Simulation summary

With transition-state theory on rev-vdW-DF2//r2SCAN+rVV10, we obtain for the reaction AlH3(NMe3) → AlH2(NMe3)* + H* (AlH3(NMe3) = trihydrido(trimethylamine)aluminium) at a full inhibitor layer of aniline (bound by aniline → C6H6N* + ½ H2; 1.9 per nm²), less one molecule per cell, on clean Ru(0001) surface (1.57 nm² cell, gas at 10 Pa) (remark: not checked against measurements; assumes that the H is carried off; with estimated vibrations) a log10 of the net rate per site in s⁻¹, ignoring competing reactions (150 °C) of 4.4, a log10 of the net rate per site in s⁻¹, ignoring competing reactions (250 °C) of 4.4 and a log10 of the net rate per site in s⁻¹, ignoring competing reactions (350 °C) of 4.3.

With transition-state theory on r2SCAN+rVV10, we obtain for the reaction Mo(cht)(CO)3 → Mo(cht)(CO)2* + CO* (Mo(cht)(CO)3 = tricarbonyl(cycloheptatriene)molybdenum) at a full inhibitor layer of butanethiol (bound by BuSH → C4H9S* + ½ H2; 5.6 per nm²) on bare (100) face of TiN (1.78 nm² cell, gas at 10 Pa) (remark: not checked against measurements; from a constrained structure, not a true saddle; its electronic state is in doubt; the final products' energy is unknown; the reference layer relaxed to a lower form; with estimated vibrations) a log10 of the net rate per site in s⁻¹, ignoring competing reactions (150 °C) of -80.9, a log10 of the net rate per site in s⁻¹, ignoring competing reactions (250 °C) of -66.1 and a log10 of the net rate per site in s⁻¹, ignoring competing reactions (350 °C) of -56.0.